DFT-r2SCAN run on rock-salt ScS (Fm-3m), dilute Mn solute (remark: it replaces Sc) finished: heat of solution ΔH_sol at the solubility limit = 1.23 eV, ΔV = -0.5 Å³ per solute atom, magnetic moment of the solute atom = 4.2 Bohr magnetons